At the r2SCAN+rVV10 level, Ga₂SrTe₄ (I422) shows a field gradient Vzz (Sr) of 1.24 ×10²¹ V/m², a field gradient's asymmetry (Sr) of 0.00, a quadrupole coupling size (Sr) of 9.11 MHz, a highest NQR line (Sr) of 1.52 MHz, a field gradient Vzz (Ga) of 0.95 ×10²¹ V/m² and a field gradient's asymmetry (Ga) of 0.14.
According to r2SCAN+rVV10, Ag₂RbAs₃Se₆ (P2₁/c) has a field gradient Vzz (Rb) of -0.83 ×10²¹ V/m², a field gradient's asymmetry (Rb) of 0.72, a quadrupole coupling size (Rb) of 2.68 MHz and a highest NQR line (Rb) of 1.45 MHz.
At the r2SCAN+rVV10 level, La8GeTe4S3 (R-3m) shows a field gradient Vzz (Ge) of 0.61 ×10²¹ V/m², a field gradient's asymmetry (Ge) of 0.00, a quadrupole coupling size (Ge) of 2.89 MHz, a highest NQR line (Ge) of 0.481 MHz, a field gradient Vzz (S) of 0.49 ×10²¹ V/m² and a field gradient's asymmetry (S) of 0.99.
At the r²SCAN level, Sn₂In₃RhSr₃ (P6̄2m) shows a field gradient Vzz (Sr) of -1.93 ×10²¹ V/m², a field gradient's asymmetry (Sr) of 0.65, a quadrupole coupling size (Sr) of 14.2 MHz, a highest NQR line (Sr) of 2.29 MHz, a field gradient Vzz (Rh) of -3.75 ×10²¹ V/m² and a field gradient's asymmetry (Rh) of 0.00.
According to r²SCAN, A15 Ta₃Ge has a field gradient Vzz (Ta) of 4.07 ×10²¹ V/m², a field gradient's asymmetry (Ta) of 0.00, a quadrupole coupling size (Ta) of 312 MHz, a highest NQR line (Ta) of 66.8 MHz and a field gradient Vzz (Ge) of 0.00 ×10²¹ V/m².
At the r²SCAN level, Sn₂AgCaS₄ (P2/m) shows a field gradient Vzz (Ag) of 0.82 ×10²¹ V/m², a field gradient's asymmetry (Ag) of 0.60, a field gradient Vzz (Ca) of 0.47 ×10²¹ V/m², a field gradient's asymmetry (Ca) of 0.25, a quadrupole coupling size (Ca) of 0.460 MHz and a highest NQR line (Ca) of 0.098 MHz.
At the r2SCAN+rVV10 level, C₄H₁₂N₂O₈SeU (C2/m) shows a field gradient Vzz (U) of 96.7 ×10²¹ V/m², a field gradient's asymmetry (U) of 0.18, a field gradient Vzz (Se) of -33.4 ×10²¹ V/m² and a field gradient's asymmetry (Se) of 0.01.
According to r²SCAN, O3-type NaCrS2 (R-3m) has a field gradient Vzz (Na) of -0.43 ×10²¹ V/m², a field gradient's asymmetry (Na) of 0.00, a quadrupole coupling size (Na) of 1.08 MHz, a highest NQR line (Na) of 0.540 MHz, a field gradient Vzz (Cr) of 0.95 ×10²¹ V/m² and a field gradient's asymmetry (Cr) of 0.00.
At the r2SCAN+rVV10 level, Rb₂CsTeF (P4/mmm) shows a field gradient Vzz (Cs) of -5.91 ×10²¹ V/m², a field gradient's asymmetry (Cs) of 0.00, a quadrupole coupling size (Cs) of 0.490 MHz, a highest NQR line (Cs) of 0.105 MHz, a field gradient Vzz (Rb) of -4.11 ×10²¹ V/m² and a field gradient's asymmetry (Rb) of 0.04.
According to r²SCAN, Fe₂HfP₂ (I4/mmm) has a field gradient Vzz (Hf) of -11.3 ×10²¹ V/m², a field gradient's asymmetry (Hf) of 0.00, a quadrupole coupling size (Hf) of 918 MHz, a highest NQR line (Hf) of 197 MHz, a field gradient Vzz (Fe) of -0.15 ×10²¹ V/m² and a field gradient's asymmetry (Fe) of 0.00.
According to r²SCAN, ditungsten nitride (P6₃/mmc) has a field gradient Vzz (W) of -1.61 ×10²¹ V/m², a field gradient's asymmetry (W) of 0.00, a field gradient Vzz (N) of 0.73 ×10²¹ V/m², a field gradient's asymmetry (N) of 0.00, a quadrupole coupling size (N) of 0.362 MHz and a highest NQR line (N) of 0.271 MHz.
At the r2SCAN+rVV10 level, Tl3OBr (P63/mmc) shows a field gradient Vzz (Tl) of -24.9 ×10²¹ V/m², a field gradient's asymmetry (Tl) of 0.92, a field gradient Vzz (O) of -1.30 ×10²¹ V/m², a field gradient's asymmetry (O) of 0.00, a quadrupole coupling size (O) of 0.807 MHz and a highest NQR line (O) of 0.242 MHz.